Calculated properties

Q: What does rev-vdW-DF2//r2SCAN+rVV10 give for MoO2Cl2 adsorbed on a full inhibitor layer of butyl(dimethylamino)dimethylsilane (bound by SiMe2(nBu)(NMe2) + H* → SiC6H15* + C2H7N; 2.1 per nm²) on amorphous SiO2 surface with an OH density of 4.1 nm⁻² (surface cell area 1.45 nm²) (remark: not checked against measurements; one patch of a glass that a learned potential made; the slab has a lower form)?
A: The molecular adsorption energy (negative if bound) is -0.46 eV.

Q: What does optB88-vdW//r2SCAN+rVV10 give for MoCl5 adsorbed on a full inhibitor layer of pyrrole (bound by pyrrole → C4H4N* + ½ H2; 4.7 per nm²) on W (110), bare (surface cell area 1.48 nm²) (remark: not checked against measurements; the adsorbed precursor is ionized, so this holds only at about one per cell)?
A: The molecular adsorption energy (negative if bound) is -2.01 eV.

Task: estimate the rev-vdW-DF2//r2SCAN+rVV10 result for bis(cyclopentadienyl)ruthenium adsorbed on a full inhibitor layer of aniline (bound by aniline → C6H6N* + ½ H2; 1.9 per nm²), less one molecule per cell, on Ru (0001), bare (surface cell area 1.57 nm²) (remark: not checked against measurements).
Answer: molecular adsorption energy (negative if bound) -2.05 eV

Q: What does rev-vdW-DF2//r2SCAN+rVV10 give for (tert-butylimido)tris(dimethylamido)tantalum adsorbed on amorphous Si3N4 with 4.3 NH2 and 4.3 NH per nm² (1.16 nm² cell) (remark: not checked against measurements; crowded by its periodic images; one patch of a glass that a learned potential made; the slab has a lower form)?
A: The molecular adsorption energy (negative if bound) is -0.98 eV.

Task: estimate the rev-vdW-DF2//r2SCAN+rVV10 result for butylsilane adsorbed on amorphous Al2O3 surface with an OH density of 7.2 nm⁻² (surface cell area 1.11 nm²) (remark: not checked against measurements; includes a surface proton's move; one patch of a glass that a learned potential made; the slab has a lower form).
Answer: molecular adsorption energy (negative if bound) -0.66 eV